Within r2SCAN+rVV10, the reaction N-H* + PH3 → N-PH2* + H2 on amorphous Si3N4 surface with 4.3 NH2 nm⁻² and 4.3 NH nm⁻² (A = 1.16 nm² per cell) (remark: not checked against measurements; its edge-sharing tetrahedra may be unusually reactive; one patch of a glass that a learned potential made; the slab has a lower form) is found to have a ΔE_rxn (separated reactants → adsorbed products) of 0.23 eV, a reaction energy from the separated reactants to the separated products of 0.32 eV and an energy cost of desorbing the volatile by-product of 0.09 eV.